{"compound": "Ge3Pb5O8", "space_group": "Imm2, #44", "method": "PBEsol", "volume [Å³ per atom]": 18}
{"compound": "AuCo4In3", "space_group": "P-6m2, #187", "method": "PBEsol", "volume [Å³ per atom]": 16}